a-SiCN:H (39 at.% H, Si₃₆N₂₂C₂₈H₅₄), reaction Si-CH3 + HF → Si-F + CH4 of one molecule with one Si-CH3 bond, scission of one 1.86 Å bond chosen for its low-lying transition state, with 2 N and 2 C around the attacked silicon and 3 H and 1 Si around the leaving carbon, whose other bonds lie 110°, 111° and 112° from it
functional: r2SCAN on r2SCAN+rVV10 geometries
remark: not checked against measurements; the glass is a bond-switching model
energy of the pre-reaction complex relative to the gas-phase molecule and the bare glass: -0.20 eV

silicon-rich amorphous SiN:H containing 13 at.% hydrogen (modeled as Si₅₂N₅₆H₁₆), reaction Si-N + NH3 → Si-NH2 + H-N of one molecule with one Si-N bond, at one 1.75 Å bond picked for a low transition state, with the attacked Si bonded to 3 N and 1 Si, and the leaving N to 1 H and 2 Si at angles of 109° and 123° to the bond
functional: r2SCAN on r2SCAN+rVV10 geometries
remark: not checked against measurements; the glass is a bond-switching model
energy of the pre-reaction complex relative to the gas-phase molecule and the bare glass: -0.67 eV

densified a-SiO₂, reaction Si-O + HF → Si-F + H-O of one molecule with one Si-O bond, for cleavage of one 1.65 Å bond selected for a low transition-state energy, where the attacked Si has 4 O neighbors and the departing O has 2 Si neighbors, with an Si–O–Si angle of 123°
functional: r2SCAN+rVV10
remark: not checked against measurements; the glass is a bond-switching model
energy of the pre-reaction complex relative to the gas-phase molecule and the bare glass: -0.34 eV

OSG (SiCOH) with one methyl group per three Si atoms (modeled as Si₃₀C₁₀O₅₅H₃₀), reaction Si-CH3 + HCl → Si-Cl + CH4 of one molecule with one Si-CH3 bond, scission of one 1.84 Å bond chosen for its low-lying transition state, with 3 O and 1 C around the attacked silicon and 3 H and 1 Si around the leaving carbon, whose other bonds lie 111°, 111° and 111° from it
functional: r2SCAN on r2SCAN+rVV10 geometries
remark: not checked against measurements; the glass is a bond-switching model
energy of the pre-reaction complex relative to the gas-phase molecule and the bare glass: -0.24 eV

amorphous organosilicate dielectric (SiCOH) averaging 0.67 methyl groups per silicon atom (simulated as Si₂₇C₁₈O₄₅H₅₄), reaction Si-O + CH3OH → Si-OCH3 + H-O of one molecule with one Si-O bond, scission of a representative 1.62 Å bond, with 3 O and 1 C around the attacked silicon and 2 Si subtending 150° at the leaving oxygen
functional: r2SCAN+rVV10
remark: not checked against measurements; the glass is a bond-switching model
energy of the pre-reaction complex relative to the gas-phase molecule and the bare glass: -0.41 eV

vitreous Si₂N₂O, reaction Si-O + NH3 → Si-NH2 + H-O of one molecule with one Si-O bond, for one reaction site picked to give a low-energy product, where O joining 2 Si at 89° is displaced from Si bonded to 2 O and 2 N, breaking a 1.67 Å bond
functional: r2SCAN on r2SCAN+rVV10 geometries
remark: not checked against measurements; a learned potential made the glass
energy of the pre-reaction complex relative to the gas-phase molecule and the bare glass: 0.83 eV

amorphous SiBCN with 8 at.% H (Si₂₈B₂₄N₅₄C₈H₁₀ model), reaction B-N + NH3 → B-NH2 + H-N of one molecule with one B-N bond, scission of a representative 1.44 Å B–N bond, attacked B attached to 2 N and 1 C, leaving-group N to 2 B and 1 Si at 98° and 129° relative to the scissile bond
functional: r2SCAN on r2SCAN+rVV10 geometries
remark: not checked against measurements; the glass is a bond-switching model; this glass's gap and easiest reactions may be those of defects
energy of the pre-reaction complex relative to the gas-phase molecule and the bare glass: -0.01 eV

amorphous SiOCN with 11 at.% H (Si₄₀O₄₀N₁₈C₁₀H₁₄ model), reaction Si-C + H2 → Si-H + H-C of one molecule with one Si-C bond, at one 1.98 Å Si–C linkage selected for a low-energy final state, target Si bonded to 3 O and 1 C, leaving C to 2 H and 2 Si, with Si–C–X angles of 101°, 102° and 140°
functional: PBE0-D3(BJ) on r2SCAN+rVV10 geometries
remark: not checked against measurements; the glass is a bond-switching model
energy of the pre-reaction complex relative to the gas-phase molecule and the bare glass: -0.16 eV